Simulation summary

- ZrTaNb2 in P4/mmm, neutral Zr vacancy, 32-atom cell, from the pure elements: r²SCAN+D3(BJ) formation energy 2.79 eV